amorphous InGaZnO4, O atom (bonded to 1 Ga and 3 Zn; 3.69 Å from the defect) at interstitial H (charge +1; as a hydroxyl; nearest metals Zn at 2.2 Å, Ga at 2.4 Å, In at 2.7 Å, Ga at 2.8 Å and In at 2.9 Å) | r²SCAN (remark: not checked against measurements; a learned potential made the glass; without the cell's charged background, about 0.2 eV higher per unit of positive charge; with the core hole its sign may differ) | initial-state O 1s core-level shift (CLS) from the mean O binding energy in the defect-free film 0.78 eV | O 1s binding energy shift in the initial-state approximation, relative to the same atom without the defect 0.18 eV